DFT results

compound, space group, functional, remark, ω_max(Γ) [cm⁻¹]
MgZnO₂, P3m1, PET-OMat-S+D3(BJ) (machine-learned potential), without LO-TO splitting, 536